Simulation summary

Q: What does DFT (r2SCAN) give for a disordered solid solution of RhIn0.25Mn0.75 (space group Pm-3m, no. 221)?
A: The heat of formation is -0.45 eV atom⁻¹.

Task: estimate the hybrid DFT (HSE06) result for the (001) surface of C8H8CoN4O2S2 (space group P21/c) (ending in HO over H, from the bulk band edges).
Answer: ionisation energy 6.56 eV

Q: What does r²SCAN with HSE06 band edges give for Al replacing Be in CdBeSe2 (space group Pna2_1, no. 33) (at the chemical potential limit most favorable to the defect)?
A: The defect formation energy of the +1 charge state for EF at the valence band edge is -1.58 eV, the defect formation energy of the 0 charge state for EF at the valence band edge is 1.20 eV and the defect formation energy of the -1 charge state for EF at the valence band edge is 4.12 eV.

Q: What does DFT (r2SCAN) give for a disordered solid solution of CaZn3.7Ni1.3 (space group P6/mmm, no. 191)?
A: The cell volume per atom is 15.9 A^3/atom.

Task: estimate the DFT (r2SCAN) result for the (001) Ba2ReO5 surface (space group Pnma, no. 62) (Ba-terminated, with O beneath) (remark: The ionisation energy lies outside the usual range, so it may be wrong).
Answer: theoretical surface electronic gap 0.13 eV

Task: estimate the r²SCAN with HSE06 band edges result for a vanadium interstitial in AlVO4 (aluminum orthovanadate) (space group C2/m, no. 12) (remark: further charges may be stable).
Answer: zero-phonon line energy E_ZPL for capture of a hole by the defect with charge +2 2.27 eV, relaxation energy for hole capture in charge state +2 0.52 eV, mean phonon energy ħω for hole capture at q = +2 87 meV, lower limit of the Huang-Rhys parameter for hole capture at q = +2 6.0, classical hole capture barrier (q = +2) 1.48 eV and emission peak energy for radiative hole capture in charge state +2 1.75 eV

Task: estimate the r²SCAN+rVV10 result for the (100) surface of Ba3Zr2S7 (space group I4/mmm) (ending in Ba3Zr2S7 over Ba3Zr2S7).
Answer: surface energy per unit area 0.63 J/m^2

Task: estimate the hybrid DFT (HSE06) result for a Br interstitial in SrThBr6 (space group Pmma, no. 51).
Answer: ε(+1/0) − Ev 1.79 eV, Ec − ε(+1/0) 2.02 eV, ε(0/−1) − Ev 2.23 eV and Ec − ε(0/−1) 1.58 eV

Task: estimate the r²SCAN with HSE06 band edges result for a Ca interstitial in CaBi2O4 (space group C2/c, no. 15) (remark: further charges may be stable).
Answer: photoluminescence linewidth at room temperature for recombination of a valence-band hole with the defect in charge state 0 0.47 eV

Task: estimate the DFT (r2SCAN) result for the (001) surface of LiHSeO3 (space group P212121) (ending in O over Li).
Answer: Δz of surface O (positive away from the slab center) -0.02 Å

Q: What does r²SCAN+rVV10 give for the (100) surface of TiSnS3 (space group Pnma) (ending in Sn over S, S, Ti and S, from the bulk band edges)?
A: The electron affinity is 4.40 eV.

Task: estimate the DFT (r2SCAN) result for the (111) Mg3MnNi2 surface (space group Fd-3m, no. 227) (Mn-terminated, with 3 Mg beneath).
Answer: work function φ 3.46 eV